First-principles data

PET-OMAD-S (machine-learned potential) predicts that Ba2TiSnO6 (space group P4/mmm, tetragonal) has a volume of 13.3 Å³ per atom.

PBE gives HfNi2Si2 (space group I4/mmm, tetragonal) (-2.4% biaxial strain parallel to (001)) a lattice constant a of 3.663 Å, a lattice constant c of 9.932 Å, a density of 8.775 g/cm³, a mean distance to the nearest neighbour of 2.377 Å, a shortest distance from Si to its first shell of neighbours of 2.263 Å and a longest distance from Si to its first shell of neighbours of 2.307 Å.